DD-RSH-CAM run on ferroelectric LiNbO3 in R3c, interstitial Cl (remark: the guest may have taken a host atom's site; this charge state isn't settled) finished: distance from the Cl atom to its nearest neighbour, O (charge +5) = 1.47 Å, distance from the Cl atom to its nearest neighbour, O (charge +3) = 1.57 Å, distance from the Cl atom to its nearest neighbour, O (charge +1) = 1.65 Å